DFT results

At the r²SCAN level, fcc Al Σ11 (332)[1-10] symmetric tilt grain boundary containing Si solute (Al substitutional site, 1.3 Å off the boundary plane, 1 solute/1.12 nm²) (remark: this method missed its lab check) shows an E_seg vs. substitutional solute in bulk Al (E_seg < 0: segregation favored) of -0.24 eV.